DFT results

r2SCAN on r2SCAN+rVV10 geometries gives a surface Ru atom (bonded to 9 Ru, and to S of the adsorbate; level with the adsorbate-free surface's top heavy atom; one of 2 alike) beside intact adsorbed SF4 on adsorbate-free Ru (0001) facet (0.99 nm⁻² coverage) (remark: at best metastable, as a reacted form is lower) a Bader charge of Ru (ground state) of 0.03 e and a Bader charge of Ru (with the core hole, counting its charge) of -0.27 e.